Calculated properties

Task: estimate the r2SCAN result for RbSr3BiO6 (space group R-3c).
Answer: net magnetization 0.00 μB/atom

Task: estimate the r2SCAN's bands with HSE06's correction to the gap (with spin-orbit coupling) result for InGeSbO6 (space group P312) (temperature: 300, carriers: electrons, doping: 19).
Answer: calculated SOC-corrected band gap 3.63 eV

Task: estimate the r2SCAN, of the electrons alone, at long wavelengths result for Mo3Te2O15 (space group Cc).
Answer: optical refractive index 2.346 and optical anisotropy Δn 0.197

Q: What does G0W0 from r2SCAN give for matlockite-type barium fluoroiodide (space group P4/nmm)?
A: The smallest vertical quasi-particle gap at the G₀W₀ level with an r²SCAN reference is 6.45 eV and the direct QP gap minus fundamental QP gap (G_0W_0 from r2SCAN) is 0.00 eV.

Task: estimate the r2SCAN result for NaLiZnO2 (space group P3m1).
Answer: formation enthalpy -1.72 eV/atom

Q: What does r2SCAN, from the optical spectrum give for Zr4GeP3 (space group Pm-3m)?
A: The Drude plasma energy ħω_p is 5.47 eV.

Q: What does r2SCAN give for BiSbAsF9 (space group C2)?
A: The density ρ is 5.01 g/cm³, the E_hull (compound itself excluded from the hull) is 33 meV per atom and the cohesive energy per atom is 3.72 eV/atom.

Task: estimate the PBEsol, at 300 K with vibrations result for C15 ytterbium dialuminide.
Answer: mean atomic volume at room temperature from the PBEsol functional with lattice vibrations 19.98 Å3/atom